formula & symmetry & case & method & remark & result \\
\hline
4H-SiC & P63mc & Al on Si's site next to B on C's site, 4H polytype, charge -1, spin 1/2, on the hexagonal site of Si and the quasi-cubic site of C, about Cs symmetry, nucleus: B with 3 Si at 1.91 Å and 1 Al at 2.12 Å, part of the defect and with the most spin & HSE06 & in a test radical the isotropic part was over 25% off the all-electron value & A(¹¹B) principal value (smallest in magnitude) -11.1 MHz; intermediate-magnitude principal value of A(¹¹B) -11.5 MHz; boron-11 HFC principal value (largest in magnitude) 82.1 MHz; core polarisation term of the ¹¹B isotropic HFCC -40.9 MHz \\
non-crystalline Ga-Zn oxide of metal composition Ga:Zn = 1:2 & - & O atom (bonded to 1 Ga and 2 Zn at 1.84 to 1.90 Å), defect-free, melt-quenched sample 3 & HSE06 on r²SCAN geometries & such values missed their lab check; a learned potential made the glass & ¹⁷O quadrupolar coupling constant C_Q 5.44 MHz \\